Calculated properties

Within r2SCAN+rVV10, the (0001) surface of gadolinium tin iodide Gd2SnI2 (P-3m1, trigonal) is found to have a valence band maximum below the vacuum level of 4.4 eV.

Y on V's site in Bi24V2O41 (P222) was studied in the study of a defect (r2SCAN, along one configuration coordinate), where its full width at half height of the defect luminescence band at 300 K equals 0.64 eV.

Within r2SCANh, Cd4Ag8Si4TeS15 (Cm, monoclinic) is found to have a calculated electronic band gap of 1.6 eV.

Within r2SCAN, the beryllium cadmium tin arsenide BeCdSn2As4 (I-4, tetragonal) is found to have a magnetic moment of 0.0 μ_B/atom.

The (20-21) surface of intermetallic Ir2Sn3 (P6_3/mmc, hexagonal) was studied in PBEsol, where its surface energy σ equals 1.2 J/m2.

The (10-1) surface of DyPt3Si2 (C2/m) was studied in r2SCAN, where its vacuum work function equals 4.6 eV.

KPtSn3 (I4mm) was studied in r2SCAN, where its volume per atom equals 27 Å³/atom.

Within r2SCAN, the indium chromium oxide InCrO3 (R3c, rhombohedral) is found to have a volume per atom of 11 Å³/atom.